Simulation summary

GGA-PBEsol predicts that the (11-20) surface of Nb4C3 (space group R-3m) (6.2 Å film) has a surface energy of 3.47 J/m2. r²SCAN predicts that a neutral Sn vacancy (next to 4 Ge) in SnGeSi (space group P3m1) (24-atom cell) has a mean outward shift of the defect site's first shell of neighbours of -0.305 Å and a largest shift of a host atom of 0.503 Å. r²SCAN predicts that a (001)-oriented cubic GaV4S8 surface (14.4 Å thick) (remark: doubtful) has a work function of 5.24 eV. PBE+D3 gives a nanosheet of tetragonal CuSnO2 (space group P4mm, no. 99) (4L) (remark: doubtful) a density of states within about 0.2 eV of the Fermi level of 0.307 states/eV per atom.